Calculated properties

1. trigonal In2Cd2YLa in P3m1: PBEsol ΔE_f -0.52 eV atom⁻¹
2. LiMnO4 in Cmcm: r2SCAN (remark: without LO-TO splitting) maximum zone-center phonon frequency (no LO-TO splitting) 1019 cm⁻¹
3. cubic Sr3GeN in Pm-3m: r²SCAN, for the best-conducting or the mean polarisation lowest plasmon energy for the most conductive or the average polarisation 6.66 eV
4. triclinic CrInRb2I6 in P-1: HSE06 theoretical smallest valence-to-conduction band separation at the same k-point 1.00 eV